the gas-phase dissociation TaF4(NHtBu)⁻ → TaF4 + NHtBu⁻ by ωB97M-V//ωB97X-D3(BJ) (remark: not checked against measurements) => dissociation energy at 0 K 4.19 eV
surface product of WCl₅ + N-H* → N-WCl₄* + HCl on a-Si₃N₄ with 4.3 NH₂ and 4.3 NH sites per square nanometer, reaction WCl4* + H2 → WHCl3* + HCl, 1.16 nm² supercell by HSE06-D3(BJ)//r2SCAN+rVV10 (remark: not checked against measurements; its edge-sharing tetrahedra may be unusually reactive; one patch of a glass that a learned potential made; the slab has a lower form) => activation barrier from the adsorbed state 1.23 eV, ETS − E(separated reactants) 1.16 eV, reaction energy from the separated reactants to the adsorbed products 0.66 eV, reaction energy between isolated reactants and isolated products 1.13 eV, gaseous product desorption energy 0.48 eV
ferroelectric orthorhombic hafnium oxide, Coᵢ, minimum-energy geometry along the jump path by hybrid DFT (HSE06) (remark: not checked against measurements) => relaxation volume in charge state +3 with the Fermi level at the valence band maximum 16.9 Å3, relaxation volume ΔV_rel of the +3 charge state, Fermi energy at the conduction band edge 21.2 Å3
amorphous GaZnO_x (Ga/Zn = 2/1), O atom (bonded to 2 Ga and 1 Zn at 1.85 to 1.96 Å), pristine, quenched model 2 by r2SCAN with semicore states (remark: such values missed their lab check; a learned potential made the glass) => oxygen-17 quadrupolar coupling C_Q 5.74 MHz
clean AlN(101̄0) slab, O atom (bonded to H and O; donating an H bond to N) of intact adsorbed H2O2, coverage = 1.08/nm2 by r2SCAN on r2SCAN+rVV10 geometries (remark: at best metastable, as a reacted form is lower; less sure, as electrons probably drifted into a level that the hole pulls down) => atoms-in-molecules (AIM) charge on O with the core vacancy present and its charge counted -0.34 e, core-hole-induced increase in the adsorbate's Bader electron count (overestimates CT) 0.59
gaseous C5F12, name: perfluoropentane by PBE0-D3(BJ)//ωB97X-D3(BJ) (remark: not checked against measurements) => AEA to a markedly elongated anion structure 0.20 eV, vertical detachment energy (VDE) of the highly stretched anion 3.26 eV
gaseous NEtMe⁺, singlet, rearranged, cation of: ethylmethylaminyl radical by ωB97X-D3(BJ) => shortest C–H interatomic distance 1.088 Å, shortest C-C distance 1.475 Å, shortest C–N interatomic distance 1.278 Å
gas-phase dissociation SnMe3(NC4H8)⁺ → SnMe2(NC4H8) + CH3⁺, ligand: pyrrolidino by ωB97M-V//ωB97X-D3(BJ) (remark: not checked against measurements) => dissociation energy at 0 K 5.83 eV
the product complex of the gas-phase ligand exchange Ru(Me-amd)2(CO)2 + SiH2Cl2 → Ru(Me-amd)Cl(CO)2 + SiH2ClN(C(CH3)(NCH3))(CH3), singlet; Me-amd: N,N'-dimethylacetamidinate by PW6B95-D3(BJ)//ωB97X-D3(BJ) (remark: not checked against measurements) => relative enthalpy at 298 K (vs. separated reactants) -50.2 kJ mol⁻¹
reaction Ru(EtCp)* → Ru(cyclo[C(CHCH3)CHCHCHCH])* + H* on Al-terminated RuAl(100) by rev-vdW-DF2 (remark: this method puts whole depositions too far uphill) => ΔE_rxn (species adsorbed separately) 0.64 eV
the gas-phase reaction Sb(NMe2)3 + H2O → Sb(NMe2)2(OH) + HNMe2 by PBE0-D3(BJ) (remark: not checked against measurements; the barrier from the reactants' complex may be much higher) => one-step activation enthalpy at 298 K relative to the separated reactants 13.7 kJ mol⁻¹, activation entropy at 298 K and 1 bar for a single step, relative to separated reactants -153 J/(mol K)
anatase TiO2 [I41/amd], Ni on Ti's site, with the pure elements as reservoirs by rev-vdW-DF2 with HSE06 band edges (remark: not checked against measurements) => defect formation energy with EF halfway between the VBM and CBM 8.31 eV, ground-state defect charge for EF − EV = Eg/2 0.00 e